Simulation summary

A Zn atom (bonded to 4 O; 2.78 Å from the defect) at interstitial H (charge -1; as a hydroxyl; nearest metals Zn at 2.5 Å, In at 2.6 Å, In at 2.8 Å, Zn at 2.8 Å and In at 3.5 Å) in amorphous In-Zn-O with In:Zn = 1:1 was studied in HSE06 on r2SCAN geometries (remark: such values missed their lab check; a learned potential made the glass; it may ionize in a larger cell; metals trap two of the electrons, and in HSE06 such forms are almost never as stable as charge +1; includes a lasting rearrangement of the glass), where its QCC C_Q for Zn-67 equals -23.7 MHz.
A Cl–Se defect pair (Cl$_\text{S}$–Se$_\text{S}$) in 2H-moly disulfide (2H polytype, at the measured lattice, charge +1, atom: Se with 3 Mo at 2.52 Å and 6 S at 3.18 Å, part of the defect) was studied in HSE06 ΔSCF on r2SCAN geometries (remark: such values missed their lab check, which had only other elements), where its Se 3d core-level binding energy shift relative to substitutional Se on the S site in charge state 0 equals 0.48 eV.
Within optB86b-vdW on r2SCAN geometries, vacancy-mediated migration of Mo in nickel disilicide (Fm$\bar{3}$m) (occupying the Ni lattice site, associated with a missing Ni atom) (remark: not checked against measurements) is found to have an E$_{b}$(solute–vacancy), with E$_{b}$ > 0 for attraction of 0.17 eV.
An O atom (bonded to 2 Ga and 1 Zn; 3.25 Å from the defect) at interstitial H (charge +1; as a hydroxyl; nearest metals Ga at 2.5 Å, Ga at 2.6 Å, Ga at 3.1 Å, Ga at 3.4 Å and Ga at 3.5 Å) in amorphous Ga-Zn oxide (Ga:Zn = 5:1) was studied in r2SCAN (remark: such values missed their lab check; a learned potential made the glass; the sign means little, as η is near 1), where its oxygen-17 quadrupolar coupling C_Q equals 5.13 MHz and its asymmetry parameter η of the electric field gradient tensor equals 0.95.
A Zn atom (bonded to 5 O at 1.93 to 2.34 Å) in amorphous In-Zn-O with In:Zn = 2:1 (defect-free, melt-quenched sample 6) was studied in r2SCAN with semicore states (remark: such values missed their lab check; a learned potential made the glass), where its QCC C_Q for Zn-67 equals -19.9 MHz.
C$_{2}$H$_{4}$* → CH$_{2}$CH* + H* on Rh(100) was studied in rev-vdW-DF2, where its d(C–H) at the transition state for the bond being cleaved equals 1.56 Å, its ν$_{imag}$ of the transition state (magnitude, slab frozen) equals 851 cm^-1, its net QTAIM charge on the adsorbate in the transition state equals -0.24 e and its ZPE correction to the forward barrier equals -0.17 eV.
Within ωB97X-D3(BJ), the product complex of the gas-phase abstraction Ti(N(CH3)2)2Cl2 + O → Ti(CH3NCH2)(N(CH3)2)Cl2 + OH (triplet) is found to have a molar entropy at 298 K and 1 bar referenced to the isolated reactants of -100.1 J/(mol K), a d(Ti–O) of the additional bond between the reactants of 1.82 Å, a Mayer bond order of the extra titanium–oxygen bond connecting the two reactant fragments of 1.04, a Hirshfeld partial charge summed over the first reactant's atoms of 0.38 e and an α minus β electron population on the first reactant's atoms of 2.00.
Within rev-vdW-DF2, the reaction Ru(Me-amd)2(CO)2* → Ru(CH3NC(CH3)NCH2)(Me-amd)(CO)2* + H* on Ru(0001) precovered with 12.6 Si per nm² (1.59 nm² cell, Me-amd: N,N'-dimethylacetamidinate) (remark: the layer has a lower arrangement that the search missed; the surface itself rearranges; the search may have missed a lower arrangement of the layer) is found to have a d(C–H) at the transition state for the bond being cleaved of 1.76 Å, a ν$_{imag}$ of the transition state (magnitude, slab frozen) of 314 cm^-1, a net QTAIM charge on the adsorbate in the transition state of -0.05 e and a ZPE correction to the forward barrier of -0.11 eV.
N_i point defect near the SiO$_{2}$-on-Si$_{3}$N$_{4}$ interface (5.6 Å deep in a-SiO$_{2}$ from interface 1, coordination 1 O + 1 Si (q = 0), 1 O + 2 Si (q = -1)) was studied in HSE06 (remark: one site in one model), where its spin-only total magnetic moment of the supercell, charge state 0 equals 1 Bohr magnetons, its shortest bond distance from the N atom, to a neighbouring O, charge state 0 equals 1.352 Å, its IAO-based partial atomic charge on N at total charge 0 equals -0.42 e and its largest local magnetic moment by Hirshfeld analysis, on N, charge state 0 equals 0.64 Bohr magnetons.
A Zr–vacancy defect pair (Zr$_\text{Al}$–v$_\text{N}$) in 2H-aluminium nitride (+1 charge state, S = 1/2, symmetry close to Cs) was studied in PBEsol on HSE06 geometries, where its total spin-up minus spin-down population of the Al atoms equals 0.35 electrons, its total spin-up minus spin-down population of the N atoms equals 0.23 electrons and its total spin-up minus spin-down population of the Zr atoms equals 0.42 electrons.
A F–F defect pair (F$_\text{O}$–F$_\text{O}$) in alpha-quartz germanium(IV) oxide (charge -1, spin 1/2, about C1 symmetry, nucleus: F with 1 Ge at 1.83 Å, part of the defect, 1.83 Å from the atom with the most spin) was studied in r2SCAN on HSE06 geometries (remark: this charge is never the stable one), where its atomic spin population (Voronoi partitioning) equals 0.011 electrons.
Within r2SCAN, W diffusing interstitially in cubic scandium sesquioxide (path: the lowest for long-range travel, charge +2) (remark: not checked against measurements) is found to have a diffusion energy barrier of 2.75 eV and a pressure derivative of the migration barrier, dE_m/dP of -1.8 Å^3.
A Si dangling bond (backed by three Si, a centre of the Pb family) near the interface of SiO$_{2}$ layer on Si(001) (0.9 Å into the Si from interface 1, total charge 0, reaction: Si-H + H′2 → Si-H′ + HH′) was studied in HSE06 (remark: one path at one site in one model; this method missed its lab check), where its energy of the initial state with respect to a lone neutral passivated site and a free H$_{2}$ molecule equals 0.17 eV, its E$_{TS}$ − [E(neutral passivated site) + E(H$_{2}$, gas)] equals 2.83 eV and its product-state energy referenced to the isolated neutral passivated defect and gaseous H$_{2}$ equals 0.30 eV.
A Bi–Se defect pair (Bi$_\text{Si}$–Se$_\text{Si}$) in diamond cubic elemental silicon (charge 0, spin 1/2, about C3v symmetry, nucleus: Si with 4 Si at 2.36 Å, 4.45 Å from the atom with the most spin, mean of 3 alike) was studied in PBEsol on HSE06 geometries (remark: probably depends on the cell's size; the isotropic part lacks core polarization), where its ²⁹Si isotropic hyperfine coupling constant equals -17.1 MHz and its A$_{dip}$(²⁹Si) (A∥ = A$_{iso}$ + 2A_dip) equals 0.08 MHz.
Within r2SCAN, BP (F-43m) (in tension along [111], other stresses relaxed) is found to have a tensile Cauchy stress σ at a strain of 1% of 4.17 GPa, a tensile Cauchy stress σ at a strain of 2.5% of 10.0 GPa, a tensile Cauchy stress σ at a strain of 5% of 18.7 GPa, a tensile Cauchy stress σ at a strain of 7.5% of 25.8 GPa, a tensile Cauchy stress σ at a strain of 10% of 31.3 GPa and a tensile Cauchy stress σ at a strain of 12.5% of 34.9 GPa.
The reaction O-H* + AlMeCl2 → O-AlCl2* + CH4 (first ligand exchange) on hydroxylated monoclinic HfO2(-111), with 2.3 terminal OH and 2.3 bridging OH per nm² (1.31 nm² cell) was studied in r2SCAN+rVV10 (remark: this method missed its lab check on barriers; a barrierless path may exist), where its E$_{a}$ (from the adsorbed state) equals 0.79 eV, its barrier height measured from the separated reactants equals -2.33 eV and its activation barrier for the reverse reaction, starting from the adsorbed products equals 1.44 eV.
the gas-phase dissociative ionization e⁻ + MoO2Cl(NMe2) → MoO2(NMe2) + Cl⁺ + 2 e⁻ was studied in CCSD(T)//ωB97X-D3(BJ) (remark: not checked against measurements; some of this molecule's thresholds have a large triples correction), where its thermodynamic threshold energy at 0 K equals 17.24 eV.
Within LAK on r2SCAN geometries, an O atom (neighbours Ga at 1.87 Å (which has 4 O), In at 2.00 Å (4 O), In at 2.25 Å (5 O); 2.16 Å from the defect) at an O vacancy (charge +2; the missing O was bonded to 3 In and 1 Ga; nearest metals In at 2.3 Å, Ga at 2.4 Å, In at 2.6 Å, In at 2.8 Å and In at 3.8 Å) in amorphous In-Ga-O with In:Ga = 1:1 (remark: such values missed their lab check; a learned potential made the glass) is found to have an oxygen-17 quadrupolar coupling C_Q of 6.50 MHz and an asymmetry parameter η of the electric field gradient tensor of 0.28.
substitutional As_Si near the interface of Si$_{4}$O$_{5}$N$_{2}$ with an Si(001) substrate (mixed N/O coordination (1 N, 3 O), 1.6 Å inside a-Si$_{4}$O$_{5}$N$_{2}$ from interface 2) was studied in HSE06 (remark: one site in one model), where its spin-only total magnetic moment of the supercell, charge state +1 equals 0.00 Bohr magnetons, its shortest bond distance from the As atom, to a neighbouring O, charge state +1 equals 1.769 Å and its IAO-based partial atomic charge on As at total charge +1 equals 0.90 e.
A N–Sr defect pair (N$_\text{O}$–Sr$_\text{La}$) in hexagonal lanthanum sesquioxide (charge +3, spin 1/2, on the O site with 4 La at a mean 2.39 Å, about C1 symmetry, nucleus: La with 7 O at 2.34 to 2.78 Å, 3.78 Å from the atom with the most spin, mean of 2 alike) was studied in HSE06 (remark: the isotropic part lacks core polarization), where its smallest-magnitude principal value of the HFC tensor A(¹³⁹La) equals 10.1 MHz, its middle eigenvalue of the ¹³⁹La hyperfine interaction tensor (ordered by absolute value) equals 10.3 MHz and its largest-magnitude principal value of the HFC tensor A(¹³⁹La) equals 18.0 MHz.
A La–Y defect pair (La$_\text{Hf}$–Y$_\text{Zr}$) in hafnium zirconate (Pc) (polar orthorhombic phase, Hf and Zr in alternate (001) planes, charge 0, atom: Y with 7 O at 2.19 to 2.35 Å, part of the defect) was studied in r2SCAN, where its Y Bader charge q (ground state) equals 2.23 e.
Within HSE06 on r2SCAN geometries, an In atom (bonded to 4 O; to 5 O without the defect; 2.16 Å from the defect) at an O vacancy (charge 0; the missing O was bonded to 2 In and 1 Zn; nearest metals In at 1.7 Å, In at 2.2 Å, Zn at 2.4 Å, In at 3.0 Å and In at 3.1 Å) in amorphous In-Ga-Zn oxide (In:Ga:Zn = 2:1:3) (remark: such values missed their lab check, which had only other elements; a learned potential made the glass) is found to have a QCC C_Q for In-115 of -265 MHz.
A suspended (001)-oriented film, 2.98 nm in thickness, of titanium disilicide (Fddd) (cell axes a, b, c in order of increasing length, atomic layers: 14, adsorbate: ordered atomic N on the top side, areal density: 5.1 atoms/nm²) was studied in RPBE on rescaled r2SCAN geometries (remark: functionals differ widely on its moments), where its maximum atomic magnetic moment equals 0.00 Bohr magnetons.
Within HSE06 on r2SCAN geometries, an O atom (bonded to 1 In, 2 Ga and 1 Zn; 2.63 Å from the defect) at an O vacancy (charge 0; the missing O was bonded to 1 In, 1 Ga and 2 Zn; nearest metals In at 1.5 Å, Zn at 1.8 Å, Ga at 2.0 Å, Zn at 2.5 Å and Ga at 3.6 Å) in a-In–Ga–Zn–O with cation ratio In:Ga:Zn = 1:3:2 (remark: such values missed their lab check; a learned potential made the glass) is found to have an oxygen-17 quadrupolar coupling C_Q of -2.85 MHz.